| compound | system | method | remark | result |
|---|---|---|---|---|
| a 6-atom Cu cluster on fluorinated α-Al2O3(0001), with 15.3 bridging F per nm² | lowest heaped or upright form | r2SCAN+rVV10 | - | shortest Cu-Cu distance in the cluster 2.27 Å; d_min(F_surf) 2.17 Å; total Bader charge of the cluster 0.08 e; ms of the cluster (Hirshfeld, net) 0.0 Bohr magnetons; adhesion energy relative to the free cluster frozen in its supported geometry (positive = bound) 0.67 eV |
| phosphosilicate glass with one P to eight Si (modelled as Si32P4O74) | one Xe atom, at one cell's bottleneck, in a ring of 11 Si, 1 P and 12 O atoms, centred 2.09 Å from the nearest atom of the undisturbed glass, closest contact Xe to O 2.76 Å | PBE0-D3(BJ) on r2SCAN+rVV10 geometries | not checked against measurements; the glass is a bond-switching model | permeation activation energy EP (maximum along the most favorable pathway through the glass, measured from the free gas) 1.95 eV; diffusion barrier (highest point on the lowest-barrier path through the glass, relative to the lowest-energy site) 2.32 eV |
| SiOCH, modeled as methylated amorphous SiO2 with 2.8 Si-CH3 and 1.4 OH per nm² | (ethylcyclopentadienyl)(pyrrolyl)ruthenium adsorbed on a full inhibitor layer of (dimethylamino)trimethylsilane (bound by SiMe3(NMe2) + H* → SiC3H9* + C2H7N; 0.7 per nm²), 10 Pa gas pressure, 1.45 nm² cell | transition-state theory on rev-vdW-DF2//r2SCAN+rVV10 | not checked against measurements; one patch of a glass that a learned potential made; the slab may have a lower form; with estimated vibrations | log10 of the equilibrium fractional coverage by the intact molecule at 250 °C, ignoring reactions -9.0 |
| gas-phase dissociative ionization e⁻ + TiCl4(NMe3) → TiCl3(NMe3) + Cl⁺ + 2 e⁻ | - | B2GP-PLYP-D3(BJ)//ωB97X-D3(BJ) | not checked against measurements | Eth (thermochemical, 0 K) 16.07 eV |
| cubic diamond (C) | V_C center, net magnetization 2 μB (q = 0), 3 μB (q = -1), metastable geometry for q = 0 | DD-r2SCAN | - | ε(0/-1) − Ev 2.26 eV; Ec − ε(0/-1) 3.33 eV |
| a-InGaZnO (In:Ga:Zn = 3:1:2) | Zn atom (bonded to 4 O; 3.18 Å from the defect) at interstitial H (charge -1; as H on metal; nearest metals Zn at 1.7 Å, In at 1.9 Å, Ga at 2.4 Å, Zn at 3.2 Å and In at 3.3 Å) | LAK on r2SCAN geometries | such values missed their lab check; a learned potential made the glass; usually not the lowest form at this charge | ⁶⁷Zn C_Q 25.0 MHz |
| InGaZnO4 (amorphous, low density, 5.53 g/cm³) | Zn atom (bonded to 4 O; to 5 O without the defect; 3.37 Å from the defect) at an O vacancy holding two H (charge 0; as two H on metals; the missing O was bonded to 1 Ga and 2 Zn; nearest metals Zn at 1.7 Å, Ga at 2.2 Å, Zn at 2.6 Å, Zn at 3.3 Å and Ga at 3.7 Å) | r²SCAN | such values missed their lab check; a learned potential made the glass; includes a lasting rearrangement of the glass | ⁶⁷Zn C_Q -22.4 MHz; asymmetry parameter of the nuclear quadrupole interaction 0.67 |
| SrTiO3 in the amorphous state | reaction Ti-O + H2O → Ti-OH + H-O of one molecule with one Ti-O bond, for cleavage of one typical 1.83 Å bond between the Ti under attack (bound to 5 O) and the departing O (bound to 2 Ti and 2 Sr, at 90°, 94° and 129° to that bond) | r2SCAN+rVV10 | barely checked against measurements; a learned potential made the glass; other bonds change too; probably about 0.2 eV too low, to judge by coupled cluster on molecules; the search is unsure in glasses with a metal; the attacked bond doesn't fully break | transition-state energy relative to the gas-phase molecule and pristine glass 0.73 eV |
| clean bixbyite Sc2O3(111) | reaction Sc* + HCOOH(g) → Sc(HCOO)* + H* (on O) at a top Sc atom (originally bonded to 5 O), 1.67 nm² supercell | ωB97M-V//r2SCAN+rVV10 | not checked against measurements; a state may be metastable | reaction energy of the ligand's uptake -2.46 eV |
| gas-phase oxidative addition Rh(C2H4)Cp + HI → RhH(C2H4)CpI | - | CCSD(T)//ωB97X-D3(BJ) | the same calculation in ωB97M-V missed its lab check on transition metals' reaction enthalpies | ΔHr(T = 298 K) -188.6 kJ/mol |
| initially bare CoSi2(111), ending in a Si-Co-Si trilayer, after adsorbing 12.8 H per nm² | reaction H(g) → H(surface), 1.10 nm² supercell | rev-vdW-DF2//r2SCAN+rVV10 | not checked against measurements | average reaction energy from zero to this coverage -2.74 eV |
| hydrolytic cleavage of the tin–oxygen bond of the SnO2 model compound Sn(OH)3-OSn(OH)3 by H3O⁺ in aqueous acid | extra explicit H2O: 3, etchant: 1 mol/L, reaction type: hydrolysis | LC-ωPBE-D3(BJ)/SMD//B3LYP-D4 | this method missed its lab check; the change with temperature is unreliable; the metal has fewer neighbors than in many solids, so may react far more easily than its film; the metal may hold too few waters; ωB97M-V's barriers on metals are below measured ones; forms with a further bridge, which can be much lower, were left out | log10 of the Eyring rate constant per bond (s⁻¹) at 80 °C and 1 M etchant 5.6; log10 of the Eyring rate constant per bond (s⁻¹) at 160 °C and 1 M etchant 6.9 |